Simulation summary

chalcopyrite AgGaTe₂, at 1 GPa | GLLB-SC | computed minimum vertical band gap 0.902 eV; vs experimental value: AgGaTe2 (chalcopyrite, I-42d) at ambient pressure: band gap 1.32 eV (298 K, direct)
trigonal Al₂As₃Ga (P3m1) | DFT-HSE06 | computed band gap 2.0 eV